## Hf2Si2SeS (P4mm), uniaxial strain ε = +0.5% along [001]
rev-vdW-DF2 results
strain energy: 0.121 meV/atom
uniaxial stress (+ tensile, − compressive): 0.507 GPa

## Ge2Sb2Te5 (Cm), uniaxial strain ε = -2.4% along [010]
PBEsol results
strain energy: 7.905 meV/atom
uniaxial stress (+ tensile, − compressive): -3.599 GPa

## SnV6Ge (Pm-3), +3% equibiaxial strain in (001), other strain components zero
SevenNet-0 (machine-learned potential) results
strain energy: 25.04 meV/atom
⟨σ_∥⟩ (tension positive): 8.533 GPa

## MoW2O9 (Cmmm), +1.6% equibiaxial strain in (100), other strain components zero
MACE-MPA-0 (machine-learned potential) results
strain energy: 10.54 meV/atom
⟨σ_∥⟩ (tension positive): 6.509 GPa

## SiGe (P3m1), +3.6% biaxial strain in the (0001) plane
Tersoff (force field) results
strain energy: 32.30 meV/atom
⟨σ_∥⟩ (tension positive): 6.391 GPa

## CuAgTi2 (P4mm), ε_biax = +1.5% in the (001) plane
PET-OMat-S (machine-learned potential) results
strain energy: 2.807 meV/atom
⟨σ_∥⟩ (tension positive): 1.954 GPa

## Li2ClI (R-3m), ε_biax = -2.4% in the (10-10) plane
PET-MAD-S 1.6 (machine-learned potential) results
strain energy: 3.798 meV/atom
⟨σ_∥⟩ (tension positive): -1.155 GPa

## AlB2-type NbB2 (P6/mmm), +1% uniaxial strain along [0001]
SevenNet-l3i5 (machine-learned potential) results
strain energy: 0.844 meV/atom
uniaxial stress (+ tensile, − compressive): 2.858 GPa

## NbO2 (C2/m), -4.5% uniaxial strain along [001]
PET-OMAD-S (machine-learned potential) results
remark: doubtful: it relaxed to a cell whose proportions differ from the given one's by over 8%
strain energy: 5.811 meV/atom
uniaxial stress (+ tensile, − compressive): -6.619 GPa

## Hg3Zn3S5Se (P3m1), +1% biaxial strain in the (0001) plane
WC results
strain energy: 1.395 meV/atom
⟨σ_∥⟩ (tension positive): 0.925 GPa

## TaNbN2 (Imm2), +3% uniaxial strain along [001]
AM05 results
strain energy: 15.76 meV/atom
uniaxial stress (+ tensile, − compressive): 15.88 GPa

## alpha-quartz SiO2 (P3221), ε_biax = +2% in the (0001) plane
PET-OMat-S+D3(BJ) (machine-learned potential) results
strain energy: 2.915 meV/atom
⟨σ_∥⟩ (tension positive): 1.825 GPa

## Sn3InAu (Cc), ε_biax = +0.5% in the (100) plane
revPBE results
remark: doubtful
strain energy: 0.307 meV/atom

## InAlP2 (P-4m2), -1% uniaxial strain along [001]
GFN1-xTB (tight binding) results
strain energy: 0.362 meV/atom
uniaxial stress (+ tensile, − compressive): -0.483 GPa

## 10H-SiC (P3m1), uniaxial strain ε = +2% along [0001]
Vashishta (force field) results
strain energy: 4.618 meV/atom
uniaxial stress (+ tensile, − compressive): 7.111 GPa

## ZrS2, freestanding sheet, ε_biax = +1.5% in plane
LDA results
strain energy: 4.218 meV/atom
average in-plane stress σ_2D (+ tensile, − compressive): 1.369 N/m

## NdOCl (P4/nmm), uniaxial strain ε = +1% along [100]
PET-OMat-S (machine-learned potential) results
strain energy: 0.511 meV/atom
uniaxial stress (+ tensile, − compressive): 0.920 GPa

## Na2CaNI (P4/mmm), -1.5% uniaxial strain along [100]
PBE+D2 results
strain energy: 1.005 meV/atom
uniaxial stress (+ tensile, − compressive): -0.951 GPa

## ZnMgCl4 (C2/m), ε_biax = +1.6% in the (100) plane
PBEsol+D3 results
strain energy: 3.138 meV/atom
⟨σ_∥⟩ (tension positive): 1.466 GPa

## 4H-ZnS, ε_biax = -0.8% in the (0001) plane
PBE results
strain energy: 1.242 meV/atom
⟨σ_∥⟩ (tension positive): -1.210 GPa

## Ga2InB2P5 (I-4m2), ε_biax = -0.5% in the (001) plane
PBEsol results
strain energy: 0.592 meV/atom
⟨σ_∥⟩ (tension positive): -0.954 GPa

## Fe2Mn (P-3m1), ε_biax = -2% in the (0001) plane
MEAM (force field) results
strain energy: 10.05 meV/atom
⟨σ_∥⟩ (tension positive): -6.949 GPa

## AgBr (F-43m), +1.5% biaxial strain in the (001) plane, other dimensions held
SevenNet-0 (machine-learned potential) results
strain energy: 2.655 meV/atom
⟨σ_∥⟩ (tension positive): 0.876 GPa

## Ge3Si5 (Cm), ε_biax = -1.5% in the (100) plane
GFN1-xTB (tight binding) results
strain energy: 5.018 meV/atom
⟨σ_∥⟩ (tension positive): -2.292 GPa

## Al7PAs6 (R3m), uniaxial strain ε = -1.2% along [0001]
PBE results
strain energy: 1.352 meV/atom
uniaxial stress (+ tensile, − compressive): -1.540 GPa

## K3S2O (P3), ε_biax = +1.6% in the (0001) plane
SevenNet-l3i5 (machine-learned potential) results
strain energy: 2.036 meV/atom
⟨σ_∥⟩ (tension positive): 0.742 GPa

## NiRu3 (Pmmm), ε_biax = +2% in the (001) plane
MACE-MPA-0 (machine-learned potential) results
strain energy: 17.36 meV/atom
⟨σ_∥⟩ (tension positive): 10.19 GPa

## Zn3MgO4 (Cc), ε_biax = -3% in the (001) plane
PET-OMat-S (machine-learned potential) results
strain energy: 12.31 meV/atom
⟨σ_∥⟩ (tension positive): -5.174 GPa

## Zn2SSe (P-4m2), ε_biax = +0.8% in the (110) plane
PET-OMat-S+D3(BJ) (machine-learned potential) results
strain energy: 0.644 meV/atom
⟨σ_∥⟩ (tension positive): 0.627 GPa

## Co5NaO3F5 (Cm), uniaxial strain ε = -1.5% along [010]
SevenNet-0 (machine-learned potential) results
remark: not the ground state
strain energy: 0.542 meV/atom
uniaxial stress (+ tensile, − compressive): -0.947 GPa

## ZnTe (P63mc), ε_biax = -1% in the (0001) plane
PBEsol results
strain energy: 2.154 meV/atom
⟨σ_∥⟩ (tension positive): -1.120 GPa

## α-Sn, ε_biax = -0.75% in the (001) plane
GFN1-xTB (tight binding) results
strain energy: 0.716 meV/atom
⟨σ_∥⟩ (tension positive): -0.441 GPa